First-principles data

an extra O atom in amorphous Ta50Si20N30 (in one cell, at the highest saddle of the easiest endless path, with nearby atoms Si 1.75, Ta 2.05, Ta 2.19, Ta 2.21 Å away, without zero-point energy) was studied in RPBE on rescaled r2SCAN geometries (remark: not checked against measurements; a most stable site has a host atom moved to another place, and a lower one may have been missed; for H in metallic glasses such barriers are mostly above the measured ones; a learned potential made the glass), where its diffusion barrier equals 2.62 eV.
Within transition-state theory on r2SCAN+rVV10, one H2 molecule in La₂Si₂O₇ with an amorphous structure (at one cell's bottleneck, in a ring of 2 La, 4 Si and 6 O atoms, centred 1.79 Å from the nearest atom of the undisturbed glass, closest contact H to O 2.05 Å) (remark: not checked against measurements; a learned potential made the glass; bonds of the glass change; uncertain by an order of magnitude or more; a real film may be far more permeable) is found to have a cell-specific log10 permeability (mol/(m s Pa), dilute gas, T = 25 °C) of -27.1, a cell-specific log10 permeability (mol/(m s Pa), dilute gas, T = 200 °C) of -21.9, a cell-specific log10 permeability (mol/(m s Pa), dilute gas, T = 400 °C) of -19.3 and a cell-specific log10 permeability (mol/(m s Pa), dilute gas, T = 900 °C) of -16.6.
A C atom (in C5H9N2, which has no bond to the surface; bonded to H and 2 N) of reacted 1,3-dimethylimidazol-2-ylidene (turned into C5H9N2 (with H from the slab, with no bond to the surface)) on OSiMe3- and OH-terminated amorphous SiO₂ (2.1 and 2.1 per nm², respectively) (coverage 0.69 per nm²) was studied in PBEsol ΔSCF on r2SCAN+rVV10 geometries (remark: its lab check passed, but had no case like this; one small patch, and a learned potential made the glass; the surface is metastable, as it has a lower form; other products may be lower), where its EB(C 1s) (adsorbate-free surface E_vac = 0, calibrated to one experimental line) equals 292.20 eV.
SiHI₂ adsorbed on Si-terminated tetragonal MoSi₂(112) precovered with 4.0 N(CH₃)₂ per nm² (1.24 nm² cell) was studied in r2SCAN+rVV10//rev-vdW-DF2 (remark: the same calculation in rev-vdW-DF2 missed its lab check on clean surfaces; the surface itself rearranges; an adsorbed state may be short-lived), where its E_ads − E_ads(clean surface), positive if weaker equals 1.18 eV.
Within r²SCAN, an O atom (bonded to 1 In and 2 Ga; 3.41 Å from the defect) at interstitial H (charge -1; as H on metal; nearest metals In at 1.7 Å, In at 2.3 Å, Ga at 3.0 Å, In at 3.1 Å and Ga at 3.1 Å) in amorphous In-Ga oxide (In:Ga = 1:2) (remark: not checked against measurements; a learned potential made the glass; usually not the lowest form at this charge; without the cell's charged background, about 0.2 eV higher per unit of positive charge; with the core hole its sign may differ) is found to have an initial-state oxygen 1s core-electron binding energy minus its mean value in the film without defects of 0.09 eV and a ΔEB(O 1s, initial state) with respect to the same site in the defect-free cell of 0.06 eV.
gaseous RhI3 (name: rhodium triiodide) was studied in G0W0@ωB97X-D3(BJ)//ωB97X-D3(BJ) (remark: not checked against measurements; a ground state's spin is unsure), where its electron binding energy of occupied level 1, numbered downward from the highest with degenerate levels taken together equals 9.0 eV, its electron binding energy of occupied level 2, numbered downward from the highest with degenerate levels taken together equals 9.1 eV, its electron binding energy of occupied level 3, numbered downward from the highest with degenerate levels taken together equals 9.2 eV, its electron binding energy of occupied level 4, numbered downward from the highest with degenerate levels taken together equals 9.8 eV, its electron binding energy of occupied level 5, numbered downward from the highest with degenerate levels taken together equals 11.8 eV and its electron binding energy of occupied level 6, numbered downward from the highest with degenerate levels taken together equals 11.9 eV.
Within r²SCAN, an In atom (bonded to 5 O; 3.94 Å from the defect) at an O vacancy (charge +2; the missing O was bonded to 1 In, 2 Ga and 1 Zn; nearest metals In at 2.3 Å, Ga at 2.3 Å, Ga at 2.4 Å, Zn at 2.9 Å and Ga at 3.0 Å) in amorphous InGaZnO_x (In/Ga/Zn molar ratio 3/2/1) (remark: not checked against measurements; a learned potential made the glass; without the cell's charged background, about 0.2 eV higher per unit of positive charge; with the core hole its sign may differ) is found to have an initial-state indium 1s core-electron binding energy minus its mean value in the film without defects of 0.73 eV and a ΔEB(In 1s, initial state) with respect to the same site in the defect-free cell of -0.10 eV.
Within PBEsol on rescaled r2SCAN geometries, a free-standing 1.28 nm thick (100) film of NiSi (Pnma) (20 atomic layers, both faces Si-terminated and cut 0.87 Å above the next Ni layer, with 5.4 N atoms/nm² adsorbed in an ordered layer on the top face) (remark: not checked against measurements; partly reconstructed from the ideal cut) is found to have a [E(slab + n N) − E(slab) − (n/2) E(N₂)]/n without ZPE of -0.27 eV.
Gallium-site silicon complexed with gallium-site magnesium (SiGa–MgGa) in β-Ga₂O₃ (C2/m, No. 12) (in its lowest form at each charge) was studied in DD-r2SCAN (remark: not checked against measurements), where its relaxation volume for q = +1, EF at the VBM equals -0.5 Å3 and its ΔV_rel (q = +1, EF = EC) equals 6.7 Å3.
Within r²SCAN, a native carbon interstitial complexed with silicon-site titanium (Cᵢ–Ti_{Si}) in 4H-SiC (in its lowest form at each charge) (remark: not checked against measurements) is found to have a (2+/0) level relative to the valence band maximum of 0.70 eV, a pressure coefficient of ε(+2/0) − EV of 2 meV/GPa and a pressure coefficient of the (+2/0) transition level relative to the conduction band, as depth below the CBM of 0 meV/GPa.
In-doped polar orthorhombic ZrO₂ (Pca2₁) with In on 6.25% of cation sites and charge-compensating vacancies on 1.56% of O sites ((111) film at -2% biaxial strain, one quasi-random Zr30In2O63 cell, uniform polarization reversal with the polar and spacer layers swapping roles) was studied in r2SCAN+rVV10, where its volume per cation at the transition state equals 33.62 Å3 and its calculated VBM–CBM gap (at the transition state) equals 4.02 eV.
Within r²SCAN, a Ga atom (bonded to 5 O; 3.15 Å from the defect) at an O vacancy with one H 2.4 Å away (charge -1; as H on metal; the missing O was bonded to 3 Ga; the metals nearest to the vacant site are Ga at 1.4 Å, Zn at 2.0 Å, Ga at 2.3 Å, Zn at 3.0 Å and Ga at 3.2 Å) in amorphous In-Ga-Zn oxide (In:Ga:Zn = 1:2:1) (remark: such values missed their lab check; a learned potential made the glass; metals trap two of the electrons, and in HSE06 such forms are almost never as stable as charge +1) is found to have a nuclear quadrupole coupling constant C_Q of ⁷¹Ga of 26.7 MHz and an EFG asymmetry parameter η of 0.20.